Computed values

formula	case	theory	remark	ΔE_uptake of the ligand [eV]
bare rutile SnO2(110)	reaction Sn(CH3COO)* + CH3COOH(g) → Sn(CH3COO)2* + H* (on O) at a top Sn atom (originally bonded to 5 O), 1.29 nm² cell	rev-vdW-DF2//r2SCAN+rVV10	not checked against measurements; a state may be metastable; sensitive to the slab's thickness	-0.81